Crystal & Case & Functional & Remark & Result \\
\hline
clean monoclinic HfO2(001) surface & etch step *HfBr2 + HBr(g) → *HfBr2-Br + H (on 1 O), where Br is shared with Hf (HBr splitting its H-Br bond; once the site has reacted with 2 HBr), 1.06 nm² cell & r2SCAN+rVV10 & other bonds change too; the product isn't quite the equation's; the surface is metastable, as it has a lower form & zero-point correction to the reaction energy (from the separated reactants to the product) 0.15 eV \\
Cl-covered GaN(0001) having three Cl atoms for each four uppermost Ga & ligand transfer Cl* + Hhfac → hfac* + HCl, which hands hfac to a top Ga atom (originally bonded to 3 N and 2 Cl), 1.05 nm² cell & r2SCAN+rVV10 & other bonds change too; the polar slab has an unscreened field & zero-point correction to the reaction energy (from the separated reactants to the separated products) -0.16 eV \\
hydroxylated alpha-Al2O3 (0001) surface with 15.3 bridging OH groups per square nanometre & reaction O-AlBr2* + H2O → O-AlBr(OH)* + HBr (co-reactant's ligand exchange; following O-H* + AlBr3 → O-AlBr2* + HBr; the grafted Al is bonded to one O and two OH of the surface), 1.37 nm² cell & r2SCAN+rVV10 & other bonds change too & zero-point correction to the reaction energy (from the separated reactants to the separated products) -0.04 eV \\
α-cristobalite SiO2(101) with 4.9 single silanols per nm² & reaction O-Sb(NMe2)2* + H2O → O-Sb(NMe2)(OH)* + HNMe2 (co-reactant's ligand exchange; following O-H* + Sb(NMe2)3 → O-Sb(NMe2)2* + HNMe2; the grafted Sb is bonded to one O of the surface), 1.63 nm² cell & r2SCAN+rVV10 & other bonds change too & zero-point correction to the reaction energy (from the separated reactants to the separated products) 0.06 eV \\
F-terminated Si(110) with one F per top-layer Si atom & etch step (*Si)(*SiF)SiF2 + Br(g) → (*Si)SiBrF2 + *SiF• (Br• breaking the Si-Si chain bond; once the site has reacted with 1 F2), 1.25 nm² cell & r2SCAN+rVV10 & without the halogen atom's spin-orbit coupling & zero-point correction to the reaction energy (from the separated reactants to the product) 0.02 eV \\
hydroxylated hexagonal La2O3(0001), with 10.0 OH per nm² & reaction O-H* + TiCl4 → O-TiCl3* + HCl (first ligand exchange), 1.20 nm² cell & r2SCAN+rVV10 & - & zero-point correction to the reaction energy (from the separated reactants to the separated products) -0.11 eV \\
W(110) with 3.5 Br per nm² on its terrace & etch step *WBr4 + *Br → WBr5(g) (the W is an adatom, and takes Br from the terrace), 1.13 nm² cell & r2SCAN+rVV10 & other bonds change too; the open-shell product is less sure & zero-point correction to the reaction energy (to the separated products) -0.02 eV \\
β-Si3N4(0001) surface with 6.0 OH groups and 6.0 NH groups per nm² & etch step (*N)2(*NH)Si(OH) + HF(g) + NH3(g) → (*N)2SiF(OH)···*NH2 + NH3(g) (HF adding across the Si-N back bond (to *NH), with NH3 as the proton's relay), 1.50 nm² cell & r2SCAN+rVV10 & the surface is metastable, as it has a lower form & zero-point correction to the reaction energy (from the separated reactants to the separated products) 0.16 eV \\
a-Si2N2O with coverages of 1.7 nm⁻² for NH2, 3.4 nm⁻² for OH and 3.4 nm⁻² for NH & etch step (*O)SiF3 + H2O(g) → *OH + SiF3(OH)(g) (H2O breaking the last Si-O back bond; once the site has reacted with 2 HF; the site also has a dative bond to *NH2), at the Si that starts bonded to F at 1.64, F at 1.64, F at 1.67, N at 1.74 and O at 1.77 Å, whose 1.77 Å bond breaks, 1.18 nm² cell & r2SCAN+rVV10 & its edge-sharing tetrahedra may be unusually reactive; one patch of a glass that a learned potential made; one site of one small amorphous model; other bonds change too; the reference surface relaxed to a lower form; the surface is metastable, as it has a lower form & zero-point correction to the reaction energy (from the separated reactants to the separated products) -0.01 eV \\
otherwise adsorbate-free β2(2×4) GaAs(001) & reaction PH2* + H* → PH* + H2(g) (elimination from an adsorbed fragment; the group's H leaves with the other site's H) at a threefold atom at the trench's edge and the dimer atom that it bears (Ga-PH2 and As-H), 2.55 nm² cell & r2SCAN+rVV10 & the path's product lies well above the lowest & zero-point correction to the reaction energy (to the separated products) -0.17 eV \\
fluorinated m-ZrO2(-111), F areal density 18.0 × 10¹⁴ cm⁻² & ligand transfer F* + TiCl4 → Cl* + TiFCl3, which hands Cl to a top Zr atom (originally bonded to 5 F and 3 O; already with 1 Cl in place of as many F), 1.33 nm² cell & r2SCAN+rVV10 & the ligand ends on another atom; the starting surface has a lower form; the surface is metastable, as it has a lower form & zero-point correction to the reaction energy (from the separated reactants to the separated products) 0.00 eV \\